Ge7 Sb1 (R3m, rhombohedral) by RPA@r²SCAN (remark: doubtful: the cell and its end members may not have kept one structure) => ΔH_mix from the R-3m end members Sb and Ge 47.88 meV atom⁻¹